Simulation summary

Compound & Symmetry & Case & Method & Remark & Lattice thermal conductivity at 200 K [W/(m K)] & Lattice thermal conductivity at 400 K [W/(m K)] & Lattice thermal conductivity at 600 K [W/(m K)] \\
\hline
rutile SnO2 & P42/mnm & N on O's site, neutral, 1 unpaired electron, 1e20 defects/cm³, averaged over directions & PBEsol (partly with r²SCAN force constants) + T-matrix and Boltzmann transport & the same calculation in r2SCAN missed its lab check; leaves out scattering by the defect's spin or reorientation & 60.2 & 26.1 & 16.5 \\